First-principles data

GeSiC (P3m1), at 3 GPa | r2SCAN | change in volume: -2.198 %
lead titanium tin oxide PbTi2SnO6 (Amm2) | PBEsol | bulk modulus: 71 GPa